DFT results

Compound & Space group & Case & Method & Remark & Result \\
\hline
PtCo$_4$Nb & F$\bar{4}$3m, no. 216 & ε$_{biax}$ = -1.5% in the (001) plane & GAM & - & magnetic moment per atom 1.02 μ_B/atom \\
BeTe & F$\bar{4}$3m, no. 216 & - & GGA-PBEsol & - & harmonic average of the effective mass of holes over crystal directions 0.274 m₀ \\
SnCa$_2$Ba & Cmcm, no. 63 & +1.6% biaxial strain in (001), no Poisson relaxation & AM05 & - & DOS within ~0.2 eV of E$_F$ 0.585 states/eV per atom; total energy per atom referenced to zero strain 3.540 meV atom⁻¹; avg. in-plane stress (+ = tension) 0.915 GPa \\
HfAg$_3$F$_7$ & Cm, no. 8 & +2.4% strain along [100], no Poisson relaxation & GGA-PBEsol & - & calculated minimum vertical band gap 1.494 eV \\
Ga$_2$AlIn$_5$PAs$_7$ & Pm, no. 6 & ε$_{biax}$ = -1.5% in the (100) plane & GW (G0W0 from HSE06) & - & calculated minimum vertical band gap 0.926 eV \\
Fe$_2$YSrO$_5$ & P4/mmm, no. 123 & - & HSE12s & - & cell volume per atom 12.2 Å³ per atom \\
C12H12S4 & P21/c & at 3 GPa & r2SCAN+D3(BJ) & - & cell length a 5.965 Å; b-axis length 13.12 Å; lattice constant c 12.58 Å; crystal density 1.922 g/cm³; nearest-neighbor distance averaged over all atoms 1.236 Å; minimum first-shell distance around S 1.731 Å \\
CaLi$_2$PH & Cmcm, no. 63 & using the Li$_2$SrPH cell parameters & r2SCAN+rVV10 & doubtful & harmonic average of the effective mass of holes over crystal directions 0.477 m₀ \\